Simulation summary

AuSn2Se in R-3m / r2SCAN+rVV10 / imaginary part of the interband dielectric function at 0.5 eV: 52 / imaginary part of the interband dielectric function at 0.75 eV: 45 / imaginary part of the interband dielectric function at 1 eV: 43 / imaginary part of the interband dielectric function at 1.25 eV: 33 / imaginary part of the interband dielectric function at 1.5 eV: 33 / imaginary part of the interband dielectric function at 2 eV: 26
B4FeU in Pbam, #55 / r²SCAN (remark: metallic, and in good metals electrons carry most of the heat) / bulk/shear modulus ratio: 1.16 / P-wave velocity V_P: 7.06 km/s / S-wave velocity V_S: 4.47 km/s / mean sound velocity v_m: 4.91 km/s / T_D: 689 K / amorphous limit of the lattice thermal conductivity: 2.0 W/(m·K)
IrO4Rb4 in C2/m, #12 / r²SCAN / unsigned on-site spin magnetic moment (Ir, w/ SOC): 1.12 μ_B / unsigned on-site spin magnetic moment (O, w/ SOC): 0.26 μ_B
C18H12Br2 in P21/c, #14 / r2SCAN+rVV10 / nearest-neighbour C–H distance: 1.08 Å / nearest-neighbour C–C distance: 1.37 Å / nearest-neighbour C–Br distance: 1.90 Å
Cs2KO14Si4U2 in P2/m, #10 / r2SCAN+U / main component V_zz of the EFG tensor at Cs: -3.75 ×10²¹ V/m² / (V_xx − V_yy)/V_zz at the Cs site: 0.25 / modulus of the cesium nuclear quadrupole coupling e²Qq/h: 0.311 MHz / highest pure quadrupole resonance frequency of cesium: 0.066 MHz / main component V_zz of the EFG tensor at K: 1.33 ×10²¹ V/m² / (V_xx − V_yy)/V_zz at the K site: 0.04
MgPt2Zn in P4/mmm, #123 / r²SCAN / rigidity modulus: 69.1 GPa / modulus of elasticity: 182 GPa / Poisson ratio: 0.32 / ρ_calc: 13.6 g/cm3 / inverse volume compressibility: 165 GPa / universal anisotropy index A^U: 0.77
Rh4Y2Zr3 in P21/c, #14 / r²SCAN / nearest-neighbour Zr–Rh distance: 2.66 Å / nearest-neighbour Y–Rh distance: 2.89 Å
CrLaN4Zr2 in Cmcm, #63 / r²SCAN / C44: 91.0 GPa / C55: 110 GPa / C66: 128 GPa
Li7Sn3 in P21/m, #11 / r²SCAN (remark: metallic, and in good metals electrons carry most of the heat) / bulk/shear modulus ratio: 1.25 / P-wave velocity V_P: 4.23 km/s / S-wave velocity V_S: 2.64 km/s / mean sound velocity v_m: 2.90 km/s / T_D: 329 K / amorphous limit of the lattice thermal conductivity: 0.76 W/(m·K)
Sc3BiSb2 in Immm / r2SCAN+rVV10 / C44: 27.6 GPa / C55: 68.4 GPa / C66: 27.7 GPa
AcAsCoO6 in C2, #5 / r2SCAN+U / unsigned on-site spin magnetic moment (Co, w/ SOC): 0.93 μ_B
B2CuRh5Sc2 in P4/mbm, #127 / r²SCAN / modulus of the copper nuclear quadrupole coupling e²Qq/h: 5.26 MHz / highest pure quadrupole resonance frequency of copper: 2.63 MHz / main component V_zz of the EFG tensor at B: 0.35 ×10²¹ V/m² / (V_xx − V_yy)/V_zz at the B site: 0.31 / modulus of the boron nuclear quadrupole coupling e²Qq/h: 0.345 MHz / highest pure quadrupole resonance frequency of boron: 0.175 MHz
C18H15Br2NO2 in Pc / r2SCAN+rVV10 shifted to the HSE06 gap / photon energy at which the direct absorption coefficient reaches 1 μm⁻¹: 3.12 eV / theoretical E_onset − E_g: 0.07 eV / photon energy at which the direct absorption coefficient reaches 10 μm⁻¹: 3.14 eV / α_direct at λ = 589 nm: 0.00 per μm / maximum theoretical PV efficiency for a 0.5-micrometer-thick absorber (direct absorption only): 1.6 %
Mg5Ni4Y9 in P4/mmm, #123 / r²SCAN / C_abs/V of a small sphere in water (400–700 nm): 20 μm²/μm³ / C_abs/V of a small sphere in water (700–1350 nm): 6.8 μm²/μm³
Li3MnN3Sr in R-3, #148 / r²SCAN / main component V_zz of the EFG tensor at Li: 0.11 ×10²¹ V/m² / (V_xx − V_yy)/V_zz at the Li site: 0.81 / modulus of the lithium nuclear quadrupole coupling e²Qq/h: 0.106 MHz / highest pure quadrupole resonance frequency of lithium: 0.059 MHz / main component V_zz of the EFG tensor at Sr: -5.04 ×10²¹ V/m² / (V_xx − V_yy)/V_zz at the Sr site: 0.00
ullmannite-type BiIrTe / r²SCAN / C11: 242 GPa / C12: 59.0 GPa / C44: 65.2 GPa
CsPuSiS4 in P-1 / r2SCAN+rVV10 / main component V_zz of the EFG tensor at Cs: 6.45 ×10²¹ V/m² / (V_xx − V_yy)/V_zz at the Cs site: 0.18 / modulus of the cesium nuclear quadrupole coupling e²Qq/h: 0.535 MHz / highest pure quadrupole resonance frequency of cesium: 0.114 MHz / main component V_zz of the EFG tensor at Si: -1.18 ×10²¹ V/m² / (V_xx − V_yy)/V_zz at the Si site: 0.35
Br2Cl4NiRb2 in I4/mmm, #139 / r2SCAN+U+rVV10 / E_hull: 150 meV atom⁻¹ / ρ_calc: 3.71 g/cm3
Y6TcO12 in R-3 / r²SCAN / hole effective mass m_h* in the (001) plane: 30 m0 / m_h* along c: 3.3 m0
AuPoRb in Pmma, #51 / r2SCAN+rVV10 / number of 4p electrons per rubidium atom in filled states: 6.0 / Rb 4p-band center vs. VBM (occupied states): -11.71 eV / number of 5d electrons per gold atom in filled states: 9.7 / Au 5d-band center vs. VBM (occupied states): -3.97 eV / number of 6p electrons per polonium atom in filled states: 4.7 / Po 6p-band center vs. VBM (occupied states): -2.11 eV
MgAu2F12 in P-4m2 / r2SCAN+rVV10 / number of 5d electrons per gold atom in filled states: 7.9 / Au 5d-band center vs. VBM (occupied states): -5.29 eV / number of 2p electrons per fluorine atom in filled states: 5.5 / F 2p-band center vs. VBM (occupied states): -2.51 eV
In4La in Imma, #74 / r²SCAN / worst-axis ρ_0λ: 23.8 ×10⁻¹⁶ Ω m²
Y4RuSe2 in Cmcm / r2SCAN+rVV10 / imaginary part of the interband dielectric function at 0.5 eV: 42 / imaginary part of the interband dielectric function at 0.75 eV: 27 / imaginary part of the interband dielectric function at 1 eV: 17 / imaginary part of the interband dielectric function at 1.25 eV: 18 / imaginary part of the interband dielectric function at 1.5 eV: 12 / imaginary part of the interband dielectric function at 2 eV: 12
GaInS2 in C2/c, #15 / r2SCAN+rVV10 / C46: -4.5 GPa